With DFT-HSE06, we obtain for wurtzite AlN with Er on 4.17% of the cation sites (stress-free, one quasi-random Al46Er2N48 cell, single domain) (remark: not checked against measurements) an elastic constant C11 of 382 GPa, an elastic constant C12 of 140 GPa, an elastic constant C13 of 114 GPa, an elastic constant C33 of 353 GPa and an elastic constant C44 of 115 GPa.
With RPBE//r2SCAN+rVV10, we obtain for the etch step (*N)2(*NH)Si(CF3) + HCl(g) → (*N)2(*NH)SiCl + CHF3(g) (HCl replacing CF3) on β-Si<sub>3</sub>N<sub>4</sub>(0001) with NH<sub>2</sub> and NH coverages of 6.0 and 6.0 nm⁻² (in-plane cell area of 1.50 nm²) (remark: r2SCAN+rVV10 missed its lab check on barriers) an activation barrier (from the adsorbed state) of 2.25 eV, a transition-state energy (relative to the separated reactants) of 2.25 eV and a reverse barrier (from the adsorbed products) of 3.55 eV.
Calculations on a free-standing 1.17 nm thick (110) film of Ta (Im-3m) (5 atomic layers, 300 K, current along [001]) with RPBE on rescaled r2SCAN geometries (remark: not checked against measurements) yield a ballistic conductance per width of 23.3 G₀/nm, a ballistic conductance per cross-sectional area of 1.53 ×10¹⁵ S/m², a ratio to the bulk's ballistic conductance per area of 0.877 and a ratio to the bulk's conductivity (at the same constant relaxation time) of 0.781.
With RPBE, we obtain for Al<sub>2</sub>O<sub>3</sub> (R-3c) (corundum structure, uniaxial tension along [10-1-1], all other stress components relaxed) (remark: not checked against measurements) an engineering tensile strain at the peak stress of 8.8 %.
Calculations on the gas-phase dissociation TiF4(OMe2) → TiF3(OMe2) + F with ωB97M-V//ωB97X-D3(BJ) (remark: not checked against measurements) yield a bond dissociation energy at 0 K of 5.30 eV.
With ωB97M-V//ωB97X-D3(BJ), we obtain for gaseous GeH3Cl (name: chlorogermane) a Ge 4p share of the extra electron's orbital in the relaxed anion of 47 %, a Cl 3p share of the extra electron's orbital in the relaxed anion of 22 %, a Ge 4s share of the extra electron's orbital in the relaxed anion of 16 %, a H 1s share of the extra electron's orbital in the relaxed anion of 12 % and a root-mean-square radius of the extra electron's orbital in the relaxed anion of 2.1 Å.
Calculations on a free-standing (110) film of 4 cation layers cut from rutile (P42/mnm) TiO2 (at +2% biaxial strain, bare) with r2SCAN on r2SCAN+rVV10 geometries (remark: not checked against measurements; these methods wrongly put other TiO2 phases below rutile) yield an energy relative to the bulk rutile (P42/mnm) phase without strain of 232.0 meV per cation and an energy of the equally strained crystal that it was cut from relative to the bulk rutile (P42/mnm) phase without strain of 39.5 meV per cation.
Calculations on gaseous RuH(CO)4⁺ (singlet, cation of: tetracarbonylhydridoruthenium) with ωB97X-D3(BJ) yield a Hirshfeld charge on the Ru atom of 0.39 e, a Hirshfeld charge on the H atom of 0.00 e and a Hirshfeld charge on each carbonyl ligand of 0.15 e.
With rev-vdW-DF2//r2SCAN+rVV10, we obtain for 3-hexyne adsorbed on α-cristobalite SiO2(101) with 2.4 OSiMe3 and 2.4 OH per nm² (coverage 0.61 per nm², intact) (remark: not checked against measurements; distant slab atoms move, so it may depend on the cell's size; one of several forms of this termination; at best metastable, as a reacted form is lower in r2SCAN+rVV10) an adsorption energy (negative if bound) of -0.66 eV.
With DFT-r2SCAN, we obtain for Co at the Zr position (Co<sub>Zr</sub>) in baddeleyite (ZrO<sub>2</sub>) (net spin moment: 5 μB for charge +2, 4 μB for charge +1) (remark: the same atoms are lower as another defect; the spin is unsure; one charge would lose its carrier to a band; the host itself traps this carrier about as well; this method missed its lab check) a transition level above valence band (+2/+1) of -0.15 eV and a transition level below conduction band (+2/+1) of 4.30 eV.
Calculations on an F atom (bonded to 3 Cu of the surface) of reacted ClF (split into F (on Cu) and Cl (on Cu)) on adsorbate-free Cu(111) (coverage = 1.14/nm2) with RPBE ΔSCF on r2SCAN+rVV10 geometries (remark: its lab check passed, but had no case like this; other products may be lower) yield a core-level F 1s binding energy (from the Fermi level, calibrated to one measured line) of 683.11 eV.
Calculations on a surface O atom (bonded to 3 Ti, and to Al of the adsorbate; level with the adsorbate-free surface's top heavy atom) beside intact adsorbed AlEt3 on TiN(111) slab capped by a complete O plane in place of the next N plane, with one O–H bond per three capping O atoms (coverage = 1.08/nm2) with r2SCAN+rVV10 (remark: an idealized termination) yield a bond length O-Ti of 2.07 Å and a bond length O-Al (to the adsorbate) of 1.91 Å.
With PBE0-D3(BJ)/SMD//B3LYP-D4, we obtain for Si-N scission by HF (aqueous, H-rich nitride or polysilazane cluster model SiH<sub>3</sub>-NHSiH<sub>3</sub>) (microsolvated by 3 extra waters, 1 mol/L etchant, associative route) (remark: this method missed its lab check) a Gibbs energy of the reactant complex relative to the separated reactants (25 °C) of 26.5 kJ/mol, a Gibbs energy of the first transition state relative to the separated reactants (Si-F forms, 25 °C) of 59.4 kJ/mol, a Gibbs energy of the intermediate relative to the separated reactants (adduct, 25 °C) of -14.2 kJ/mol, a Gibbs energy of the second transition state relative to the separated reactants (Si-N breaks, 25 °C) of 1.9 kJ/mol and a Gibbs energy of the product complex relative to the separated reactants (25 °C) of -11.6 kJ/mol.
With ωB97X-D3(BJ), we obtain for the transition state of the gas-phase silylation Cu(acac)2 + SiH4 → Cu(SiH3)(acac) + Hacac (doublet path; Hacac: acetylacetone (enol), acac: acetylacetonate) a magnitude of the imaginary frequency of 1397 cm-1, a Cu-H distance (additional bond between the two reactants) of 1.82 Å, a Cu-H Mayer bond order (additional bond between the two reactants) of 0.21, a total Hirshfeld charge on the first reactant's atoms of 0.08 e and a net spin population on the first reactant's atoms of 0.83.
With scalar-relativistic MP2, we obtain for an isolated pair of neutral Sc and Mo atoms (lowest electronic state found, relative to the separate atoms) (remark: not checked against measurements; less sure, as one determinant describes the pair poorly) an interaction energy (1.8 Å apart) of -0.519 eV and an interaction energy (2 Å apart) of -0.586 eV.
With optB88-vdW//rev-vdW-DF2, we obtain for MoF<sub>4</sub>* → MoF<sub>3</sub>* + F* on Mo(110) (remark: the same calculation in rev-vdW-DF2 missed its lab check) an activation barrier from the adsorbed reactant of 0.49 eV.